Computed values

1. La$_{2}$FeRhO$_{6}$ (R$\bar{3}$): SOGGA absorption edge at α = 10 μm⁻¹ 0.776 eV, spectral reflectance at 589 nm 31.71 %, optical constant n at 589 nm 3.514, extinction coefficient at 589 nm 0.456, optical constant n at 193 nm 2.282, extinction coefficient at 193 nm 1.411
2. SrBi$_{2}$O$_{6}$ (P$\bar{3}$1m), uniaxial strain ∥ [11$\bar{2}$0]: +3%: mBJ absorption edge at α = 10 μm⁻¹ 3.146 eV, spectral reflectance at 589 nm 12.15 %, optical constant n at 589 nm 2.070, extinction coefficient at 589 nm 0.000, optical constant n at 193 nm 1.963, extinction coefficient at 193 nm 0.792